DFT results

With r2SCAN meta-GGA, we obtain for Rh5Si3 (No. 55) a N(E) within ~0.4 eV of EF of 0.451 states/eV per atom.
Calculations on a neutral selenium-on-sulfur antisite defect (next to 2 Mo and 1 Nb) in MoNbS2Se2 (No. 2) (24-atom supercell) with rVV10 (remark: doubtful: it relaxed to a cell whose proportions differ from the given one's by over 8%) yield a N(E) within ~0.4 eV of EF of 0.573 states/eV per atom.
With OFR2, we obtain for La2MgSi2 (No. 127) a N(E) within ~0.4 eV of EF of 0.398 states/eV per atom.
With r2SCAN meta-GGA, we obtain for Au3W (No. 225) a N(E) within ~0.4 eV of EF of 0.977 states/eV per atom.
With optB88-vdW, we obtain for a substitutional hafnium impurity in Ir (iridium) (1 out of 27) a N(E) within ~0.4 eV of EF of 0.909 states/eV per atom.
Calculations on Co substituting for Ni in ScNi4Cd (F-43m) (1 in 16) with r2SCAN meta-GGA yield a N(E) within ~0.4 eV of EF of 0.735 states/eV per atom, a spin polarization around the Fermi energy of -22.52 % and a total spin moment ms of the cell of 3.587 Bohr magnetons.
With N12, we obtain for a zinc-for-nickel substitution in Sn2NiLa6 (No. 225) (1 out of 4) a N(E) within ~0.4 eV of EF of 1.299 states/eV per atom.
Calculations on a neutral iridium vacancy defect in Cu7Ir (No. 225) (32-atom supercell) with r²SCAN+SOC yield a N(E) within ~0.4 eV of EF of 0.463 states/eV per atom.
Calculations on ordered PuSb0.5P0.5 (No. 123) with optB88-vdW yield a N(E) within ~0.4 eV of EF of 2.778 states/eV per atom, a spin polarization around the Fermi energy of 96.29 % and a highest spin moment of any atom of 4.957 Bohr magnetons.
With r2SCAN meta-GGA, we obtain for a carbon-for-boron substitution in Rh5Sc2B2Si (No. 127) (1 out of 8) a N(E) within ~0.4 eV of EF of 0.257 states/eV per atom.
Calculations on a silver-for-platinum substitution (site 3 of 3) in Pd3Pt3Y2 (No. 47) (1 out of 12) with HSE12s yield a N(E) within ~0.4 eV of EF of 0.329 states/eV per atom.
With DFT (PBEsol), we obtain for a neutral gold vacancy defect (14-fold site) in Zn2Au10Sr (No. 2) (26-atom supercell) a N(E) within ~0.4 eV of EF of 0.288 states/eV per atom.
Calculations on rhombohedral molybdenum diboride with r²SCAN-L yield a N(E) within ~0.4 eV of EF of 0.300 states/eV per atom.
Calculations on Pt3Zr5 (No. 193) with DFT (PBEsol) yield a N(E) within ~0.4 eV of EF of 1.091 states/eV per atom.
Calculations on AlGa2Ti4Ge5 (No. 5) with HSE12 yield a N(E) within ~0.4 eV of EF of 0.329 states/eV per atom.
Calculations on Cd substituting for Co in VCo3 (Pm-3m) (1 in 24) with DFT (PBEsol) yield a N(E) within ~0.4 eV of EF of 0.988 states/eV per atom.
With DFT (PBEsol), we obtain for Bi substituting for Sn in SnGe9 (I-4m2) (1 in 5) a N(E) within ~0.4 eV of EF of 0.154 states/eV per atom.
Calculations on a neutral arsenic-on-nickel antisite defect in Ni4SrSbAs2 (No. 123) (32-atom supercell) with SOGGA yield a N(E) within ~0.4 eV of EF of 0.610 states/eV per atom.
Calculations on A15 Mo3Ge (Pm-3n) with WC yield a N(E) within ~0.4 eV of EF of 0.516 states/eV per atom.
Calculations on a neutral chromium vacancy defect in CoCrV2 (No. 123) (32-atom supercell) with BEEF-vdW yield a N(E) within ~0.4 eV of EF of 1.034 states/eV per atom, a spin polarization around the Fermi energy of 23.12 %, a total spin moment ms of the cell of 7.719 Bohr magnetons and a highest spin moment of any atom of 1.013 Bohr magnetons.
With HSE06 hybrid DFT, we obtain for a neutral Sb-on-Pd antisite (site 2 of 3) in Pd5Cu2Sb (Fmmm) (32-atom cell) a N(E) within ~0.4 eV of EF of 0.297 states/eV per atom.
With DFT (PBEsol), we obtain for CrB4 (chromium tetraboride) (No. 71) a N(E) within ~0.4 eV of EF of 0.131 states/eV per atom, a G_VRH of 268.9 GPa, a VRH-averaged elastic modulus E of 617.0 GPa, a VRH Poisson's ratio of 0.147, an isotropic aggregate VP of 12.23 km/s and an isotropic aggregate VS of 7.866 km/s.
With WC, we obtain for FeNi4Zn3 (P4/mmm) a N(E) within ~0.4 eV of EF of 0.541 states/eV per atom, a spin polarization around the Fermi energy of -27.19 % and a highest spin moment of any atom of 2.794 Bohr magnetons.
Calculations on Mo5W4Nb (No. 123) with DFT (PBEsol) yield a N(E) within ~0.4 eV of EF of 0.529 states/eV per atom.